Computed values

| Compound | Functional | Remark | E_seg relative to the same defect in bulk TiN (negative = bound) [eV] |
|---|---|---|---|
| diffusion of the interstitial Al along the Σ5 (310)[001] symmetric tilt grain boundary in rock-salt TiN | PBEsol | not checked against measurements | -6.70 |